DFT results

* tetragonal GdNiSb2 (P4/nmm, no. 129), Mössbauer hyperfine parameters of 121Sb: r²SCAN average isomer shift relative to InSb 0.21 mm/s
* monoclinic K2LiVO4 (C2/m, no. 12): r²SCAN density-of-states mass of conduction electrons 12 m_e, effective conduction band density of states (300 K) 1.1e+21 cm⁻³, energy separation to the next conduction band 0.00 eV, valence-band hole effective mass 12 m_e, density of states effective mass of holes 10 m_e, N_v at 300 K 8.2e+20 cm⁻³
* monoclinic In5Sn6 (C2/m, no. 12): r²SCAN maximum ρλ over the transport axes 16.6 ×10⁻¹⁶ Ω m²
* cubic ScMgPtCu (F-43m, no. 216): r²SCAN interband contribution to ε_2 at 0.5 eV 68, interband contribution to ε_2 at 0.75 eV 54, interband contribution to ε_2 at 1 eV 23, interband contribution to ε_2 at 1.25 eV 11, interband contribution to ε_2 at 1.5 eV 7.3, interband contribution to ε_2 at 2 eV 4.8